First-principles data

Task: estimate the r2SCAN with HSE06 band edges result for Cl(O) in fergusonite lutetium tantalate (space group C2/c) (8f lattice site located at 0.16, 0.29, 0.66) (remark: further charges may be stable).
Answer: transition level above valence band (+1/0) 4.23 eV and transition level below conduction band (+1/0) 1.49 eV

Task: estimate the r2SCAN with HSE06 band edges result for N(O) in ordered Hf₀.₅Zr₀.₅O₂ (space group P2₁) (site 2a: 0.43 0.14 0.37) (remark: further charges may be stable).
Answer: transition level above valence band (0/-1) 2.18 eV and transition level below conduction band (0/-1) 3.52 eV

Task: estimate the r2SCAN+rVV10 with HSE06 band edges result for Hᵢ in GeSiS₃ (space group P2₁/c).
Answer: transition level above valence band (+1/-1) 1.33 eV and transition level below conduction band (+1/-1) 1.56 eV

Task: estimate the r2SCAN with HSE06 band edges result for Te on Zr's site in CaZr2TeO8 (space group Cmmm) (remark: further charges may be stable).
Answer: transition level above valence band (+2/0) 2.14 eV and transition level below conduction band (+2/0) 1.79 eV

Task: estimate the r2SCAN result for a nearest-neighbor Mg(Zn)–Sn(Zn) pair in wurtzite zinc oxide (remark: at or just beyond a band edge in HSE06).
Answer: transition level above valence band (+1/0) 1.55 eV

Task: estimate the r2SCAN with HSE06 band edges result for Cl(O) in SrMoO₄ (strontium molybdate) (space group P2₁/c) (4e site (0.34, 0.6, 0.01)) (remark: further charges may be stable).
Answer: transition level above valence band (+1/0) 3.94 eV and transition level below conduction band (+1/0) 1.80 eV

Task: estimate the r2SCAN+rVV10 with HSE06 band edges result for Pb on Bi's site in BiSb3Se6 (space group P21/m).
Answer: transition level above valence band (0/-1) 0.00 eV and transition level below conduction band (0/-1) 0.83 eV

Task: estimate the r2SCAN with HSE06 band edges result for Zn vacancy in MgZn2N2 (space group P-3m1).
Answer: transition level above valence band (+4/-2) 0.29 eV and transition level below conduction band (+4/-2) 1.16 eV

Task: estimate the r2SCAN result for a nearest-neighbor Mg(Hf)–Hᵢ pair in HfO₂ (hafnium oxide) (space group Pca2₁) (remark: the host may rearrange around Mg_Hf–H_i(+2); a lower state of Mg_Hf–H_i(+2) may be missing; the host may rearrange around Mg_Hf–H_i(+1)).
Answer: transition level above valence band (+2/+1) -0.30 eV

Q: What does HSE06 give for a nearest-neighbor Mg(In)–V(O) pair in bixbyite indium oxide (space group Ia-3)?
A: The transition level above valence band (+2/+1) is 0.17 eV and the transition level below conduction band (+2/+1) is 2.43 eV.

Task: estimate the HSE06 result for Cl on O's site in SrAl2O4 (space group P63) (site 6c at 0.21 0.42 0.82).
Answer: transition level above valence band (+1/-1) 4.81 eV and transition level below conduction band (+1/-1) 1.02 eV

Q: What does DD-RSH-CAM give for N(O) in Sr₂YTaO₆ (strontium yttrium tantalate) (space group P2₁/c) (4e site (0.35, 0.23, 0.04)) (remark: further charges may be stable)?
A: The transition level above valence band (+3/+2) is 2.11 eV, the transition level below conduction band (+3/+2) is 4.78 eV, the transition level above valence band (+2/0) is 2.91 eV, the transition level below conduction band (+2/0) is 3.98 eV, the transition level above valence band (0/-1) is 3.27 eV and the transition level below conduction band (0/-1) is 3.63 eV.

Q: What does r2SCAN with HSE06 band edges give for Sᵢ in Zn₄P₆N₁₂S (space group I-43m)?
A: The transition level above valence band (-1/-2) is 4.94 eV and the transition level below conduction band (-1/-2) is 0.89 eV.

Task: estimate the r2SCAN with HSE06 band edges result for La(Sr) in ordered Ba₀.₅Sr₀.₅O (space group R-3m).
Answer: transition level above valence band (+1/0) 3.99 eV and transition level below conduction band (+1/0) 0.01 eV

Q: What does HSE06 give for Cl(O) in MgZn₂O₃ (space group Imm2) (crystallographic site 4d, (x, y, z) = (0, 0.17, 0.75))?
A: The transition level above valence band (+1/0) is 3.14 eV and the transition level below conduction band (+1/0) is 0.06 eV.

Task: estimate the r2SCAN with HSE06 band edges result for V(S) in SrB₂S₄ (space group P2₁/c) (4e site (0.37, 0.6, 0.83)) (remark: further charges may be stable).
Answer: transition level above valence band (+2/0) 1.66 eV, transition level below conduction band (+2/0) 2.17 eV, transition level above valence band (0/-1) 2.33 eV, transition level below conduction band (0/-1) 1.50 eV, transition level above valence band (-1/-2) 3.52 eV and transition level below conduction band (-1/-2) 0.31 eV

Q: What does HSE06 give for V(In) in In₂Te₃ (indium(III) telluride) (space group I4₁md) (remark: further charges may be stable)?
A: The transition level above valence band (+1/-1) is 0.84 eV, the transition level below conduction band (+1/-1) is 1.07 eV, the transition level above valence band (-1/-3) is 1.47 eV and the transition level below conduction band (-1/-3) is 0.45 eV.

Task: estimate the HSE06 result for Fe(Zn) in Zn₂Si₂SbAs₃ (space group C2).
Answer: transition level above valence band (0/-1) 1.25 eV and transition level below conduction band (0/-1) 0.14 eV

Q: What does DD-RSH-CAM give for Al(Ti) in TiGe₂O₆ (space group C2/c)?
A: The transition level above valence band (+1/0) is 2.17 eV, the transition level below conduction band (+1/0) is 4.97 eV, the transition level above valence band (0/-1) is 2.74 eV and the transition level below conduction band (0/-1) is 4.40 eV.

Task: estimate the DD-RSH-CAM result for V(O) in BaTa₆O₁₆ (space group Amm2) (site 2a: 0 0 0.19) (remark: further charges may be stable; By its imaginary polar vibration the perfect crystal would distort at 0 K, and these numbers are for the undistorted form).
Answer: transition level above valence band (+2/+1) 4.27 eV and transition level below conduction band (+2/+1) 0.49 eV

Task: estimate the DD-RSH-CAM result for Ta(In) in ZB indium phosphide.
Answer: transition level above valence band (+2/+1) 0.58 eV, transition level below conduction band (+2/+1) 0.87 eV, transition level above valence band (+1/0) 0.96 eV and transition level below conduction band (+1/0) 0.50 eV

Task: estimate the r2SCAN with HSE06 band edges result for P on S's site in Ir2S3 (space group Pbcn) (site 4c at 0 0.55 0.25).
Answer: transition level above valence band (0/-1) 0.04 eV and transition level below conduction band (0/-1) 1.74 eV

Task: estimate the HSE06 result for S(O) in PdB₂O₄ (space group I-42d) (16e site (0.07, 0.66, 0.25)).
Answer: transition level above valence band (+1/0) 0.65 eV and transition level below conduction band (+1/0) 2.27 eV

Q: What does HSE06 give for Brᵢ in K₈At₅Br₃ (space group R-3m)?
A: The transition level above valence band (+1/0) is 1.58 eV, the transition level below conduction band (+1/0) is 2.44 eV, the transition level above valence band (0/-1) is 2.00 eV and the transition level below conduction band (0/-1) is 2.02 eV.

Task: estimate the r2SCAN+rVV10 with HSE06 band edges result for Nb(Zr) in 1T-zirconium disulfide (space group P-3m1).
Answer: transition level above valence band (+1/0) 1.01 eV and transition level below conduction band (+1/0) 0.67 eV

Q: What does PBE0 give for a nearest-neighbor F(O)–Ti(Zr) pair in baddeleyite (zirconia)?
A: The transition level above valence band (+1/0) is 3.77 eV and the transition level above valence band (0/-1) is 5.20 eV.

Task: estimate the r2SCAN+rVV10 with HSE06 band edges result for V(Cu) in CuAlSnSe₄ (space group I-4).
Answer: transition level above valence band (0/-1) 0.07 eV and transition level below conduction band (0/-1) 1.52 eV

Q: What does HSE06 give for Mg(Ca) in CaF₂ (calcium fluoride) (space group Pnma) (remark: further charges may be stable)?
A: The transition level above valence band (+1/0) is 0.87 eV, the transition level below conduction band (+1/0) is 9.15 eV, the transition level above valence band (0/-2) is 9.26 eV and the transition level below conduction band (0/-2) is 0.75 eV.

Task: estimate the r2SCAN with HSE06 band edges result for V(K) in KGeO(PO₄) (potassium germanyl phosphate) (space group Pna2₁) (site 4a: 0.11 0.19 0) (remark: further charges may be stable).
Answer: transition level above valence band (0/-1) 1.80 eV and transition level below conduction band (0/-1) 3.84 eV

Q: What does DD-RSH-CAM give for As(Se) in wurtzite magnesium selenide (remark: further charges may be stable)?
A: The transition level above valence band (+3/+1) is 1.11 eV, the transition level below conduction band (+3/+1) is 3.52 eV, the transition level above valence band (+1/0) is 1.45 eV, the transition level below conduction band (+1/0) is 3.18 eV, the transition level above valence band (0/-1) is 2.15 eV and the transition level below conduction band (0/-1) is 2.48 eV.

Q: What does PBE0 give for a nearest-neighbor Al(Si)–Zr(Si) pair in quartz (silica) (space group P3₂21) (remark: the host may rearrange around Al_Si–Zr_Si(+1))?
A: The transition level above valence band (+1/0) is 0.57 eV.

Task: estimate the r2SCAN with HSE06 band edges result for S on F's site in Mg5(BO3)3F (space group Pnma) (remark: further charges may be stable).
Answer: transition level above valence band (0/-1) 2.90 eV and transition level below conduction band (0/-1) 4.37 eV